According to DFT (r2SCAN), a Ga atom (bonded to 4 O; 2.51 Å from the defect) at interstitial H (charge +1; as a hydroxyl; nearest metals Zn at 2.4 Å, Ga at 2.5 Å, Ga at 2.5 Å, In at 2.6 Å and In at 3.0 Å) in InGaZnO₄ in a low-density amorphous state at 5.53 g/cm³ (remark: such values missed their lab check; a learned potential made the glass) has a nuclear quadrupole coupling constant C_Q of ⁷¹Ga of -27.0 MHz and a quadrupole asymmetry parameter η of 0.81.